Q: What does r²SCAN+D3(BJ) give for Sn<sub>2</sub>Ta<sub>2</sub>S<sub>7</sub>Se (P3m1) (+0.75% uniaxial strain along [11-20])?
A: The density of states within about 0.4 eV of the Fermi level is 0.306 states/eV per atom, the energy relative to the unstrained cell is 0.529 meV/atom and the uniaxial stress, positive in tension is 1.016 GPa.

Task: estimate the LDA result for Ga<sub>2</sub>Mn (P6/mmm).
Answer: density of states within about 0.4 eV of the Fermi level 0.577 states/eV per atom and largest spin moment on one atom 3.805 μB